Computed values

According to r²SCAN, cleavage through a sheet of Cr on Ru sites in the (0001) plane of Ru in P63/mmc (3.95 Cr per nm² or 1 per 4 primitive cells of the plane, neutral cell, cut between atomic planes 2.13 Å apart) (remark: r2SCAN probably overstates the clean faces' magnetism) has a rigid separation energy (at a rigid opening of 0.25 Å) of 0.436 J/m², a rigid separation energy (at a rigid opening of 0.45 Å) of 1.124 J/m², a rigid separation energy (at a rigid opening of 0.55 Å) of 1.497 J/m², a rigid separation energy (at a rigid opening of 0.65 Å) of 1.870 J/m², a rigid separation energy (at a rigid opening of 0.9 Å) of 2.754 J/m² and a rigid separation energy (at a rigid opening of 1.4 Å) of 4.118 J/m².
At the GGA-PBEsol level, Sb substituting for Si at the coincidence interface of tetragonal MoSi2(110) with TiN(001) (one solute atom per 1.06 nm², matched at 6:12 surface cells, rotated by 1.7°, TiN strained by 2.7% and -3.8%) (remark: the same calculation in r2SCAN missed its lab check; an idealized interface, with no sites tried inside the TiN) shows a Rice-Wang change in the work of separation per solute atom (negative if embrittling) (solute on the TiN fracture surface) of 0.74 eV.
At the r2SCAN ΔSCF on r2SCAN+rVV10 geometries level, an N atom (bonded to 2 C and Ta, and to Si of the surface; N-C 1.48 Å, N-Ta 2.47 Å, N-surface Si 1.89 Å) of intact adsorbed Ta(NMe2)5 on bare Si(100), with buckled dimers (p(2×2)) (coverage 0.85 per nm²) (remark: not checked against measurements; partly dissociated, with a bond stretched by over 18%; at best metastable, as a reacted form is lower) shows a core-level N 1s binding-energy shift (relative to N bonded to 2 C and Ta in gaseous Ta(NMe2)5, a mean over 5 such atoms) of 1.83 eV, an initial-state part of the N 1s shift (relative to N bonded to 2 C and Ta in gaseous Ta(NMe2)5, a mean over 5 such atoms) of 3.42 eV and a final-state (screening) part of the N 1s shift (relative to N bonded to 2 C and Ta in gaseous Ta(NMe2)5, a mean over 5 such atoms) of -1.59 eV.
According to r2SCAN+rVV10, a bilayer of BiTeI (Te-Bi-I from the bottom) on BiTeI (I-Bi-Te from the bottom) in AcB BaC stacking (site order: bottom to top, uppercase = anion) (remark: not checked against measurements) has an energy relative to AcB CbA stacking of 94.94 meV per unit cell and an interlayer spacing between the facing atomic planes of 4.085 Å.